Calculated properties

At the r2SCAN level, GdPd2Si2 (I4/mmm) shows a resistivity times mean free path along worst axis of 16.6 ×10⁻¹⁶ Ω m².
According to r2SCAN+rVV10, 4H-NbSe2 (P-6m2) has a resistivity times mean free path along worst axis of 155 ×10⁻¹⁶ Ω m² and a spin polarisation of current of 6 %.
At the r2SCAN+rVV10 level, Y₅SnS₅ (C2/m) shows a resistivity times mean free path along worst axis of 48.0 ×10⁻¹⁶ Ω m².
According to r2SCAN, Ti₂IrPd₂PtAl₂ (P4̄m2) has a resistivity times mean free path along worst axis of 13.2 ×10⁻¹⁶ Ω m².
At the r2SCAN level, YTaFe (P4/nmm) shows a resistivity times mean free path along worst axis of 41.0 ×10⁻¹⁶ Ω m².
At the r2SCAN level, NdPd2Ge2 (I4/mmm) shows a resistivity times mean free path along worst axis of 15.3 ×10⁻¹⁶ Ω m².
According to r2SCAN, PuPO (Cmcm) has a resistivity times mean free path along worst axis of 40.6 ×10⁻¹⁶ Ω m² and a spin polarisation of current of -56 %.
At the r2SCAN level, Ti₂ReB₂ (P4/mbm) shows a resistivity times mean free path along worst axis of 29.4 ×10⁻¹⁶ Ω m².
According to r2SCAN, PtCu4Au (Immm) has a resistivity times mean free path along worst axis of 12.1 ×10⁻¹⁶ Ω m².
According to r2SCAN, Y₂Pt₅Cu₂Zn (P4/mbm) has a resistivity times mean free path along worst axis of 25.2 ×10⁻¹⁶ Ω m².
At the r2SCAN level, Ti₆AuGa₅ (Immm) shows a resistivity times mean free path along worst axis of 32.6 ×10⁻¹⁶ Ω m².
According to r2SCAN, Sc6Ni5Ru (Cmmm) has a resistivity times mean free path along worst axis of 12.3 ×10⁻¹⁶ Ω m².
At the r2SCAN level, Nb2SnC MAX phase (P63/mmc) shows a resistivity times mean free path along worst axis of 20.8 ×10⁻¹⁶ Ω m².
According to r2SCAN, ScZrCo (Cm) has a resistivity times mean free path along worst axis of 49.1 ×10⁻¹⁶ Ω m².
At the r2SCAN+rVV10 level, CuCoMnSe₃ (P2₁/m) shows a resistivity times mean free path along worst axis of 174 ×10⁻¹⁶ Ω m² and a spin polarisation of current of 22 %.
At the r2SCAN level, Ba₃SbO₆ (P2₁/c) shows a resistivity times mean free path along worst axis of 187 ×10⁻¹⁶ Ω m² and a spin polarisation of current of -100 %.
At the r2SCAN level, ordered LaIn₀.₅Ga₂Al₁.₅ (P4̄m2) shows a resistivity times mean free path along worst axis of 34.5 ×10⁻¹⁶ Ω m².
According to r2SCAN, ScRe₂O₆ (P2₁/c) has a resistivity times mean free path along worst axis of 311 ×10⁻¹⁶ Ω m².
At the r2SCAN level, MgMnPt₄Al₂ (R3̄m) shows a resistivity times mean free path along worst axis of 9.95 ×10⁻¹⁶ Ω m² and a spin polarisation of current of 13 %.
At the r2SCAN level, Eu₆RuO₁₂ (R3̄) shows a resistivity times mean free path along worst axis of 103 ×10⁻¹⁶ Ω m² and a spin polarisation of current of 100 %.
At the r2SCAN level, CaAg₂RhF₈ (P2/m) shows a resistivity times mean free path along worst axis of 188 ×10⁻¹⁶ Ω m² and a spin polarisation of current of -100 %.
At the r2SCAN+U level, YCdCr₂O₈ (I4̄m2) shows a resistivity times mean free path along worst axis of 526 ×10⁻¹⁶ Ω m² and a spin polarisation of current of 100 %.
At the r2SCAN level, ZrIrIn₅ (P4/mmm) shows a resistivity times mean free path along worst axis of 27.3 ×10⁻¹⁶ Ω m².
According to r2SCAN+U, Ag3FeO4 (I-42m) has a resistivity times mean free path along worst axis of 32.5 ×10⁻¹⁶ Ω m² and a spin polarisation of current of 100 %.
According to r2SCAN+rVV10, Pt₂RhSe₆ (C2/m) has a resistivity times mean free path along worst axis of 54.3 ×10⁻¹⁶ Ω m².
At the r2SCAN+rVV10 level, Y₈PTe₃Se₃ (R3̄m) shows a resistivity times mean free path along worst axis of 80.6 ×10⁻¹⁶ Ω m².
At the r2SCAN level, Sc₃Ru₂RhAl₃ (P6̄2m) shows a resistivity times mean free path along worst axis of 19.1 ×10⁻¹⁶ Ω m².
According to r2SCAN, CaRhPt (Imma) has a resistivity times mean free path along worst axis of 14.7 ×10⁻¹⁶ Ω m².
According to r2SCAN, Pd3S (Cmcm) has a resistivity times mean free path along worst axis of 60.8 ×10⁻¹⁶ Ω m².
At the r2SCAN level, Sc₁₀Ge₃As₃ (P6̄2m) shows a resistivity times mean free path along worst axis of 28.7 ×10⁻¹⁶ Ω m².
At the r2SCAN level, Ag₄Au₂In₃ (P1̄) shows a resistivity times mean free path along worst axis of 14.9 ×10⁻¹⁶ Ω m².
According to r2SCAN+rVV10, K₈CaSe₆ (I4̄2m) has a resistivity times mean free path along worst axis of 563 ×10⁻¹⁶ Ω m².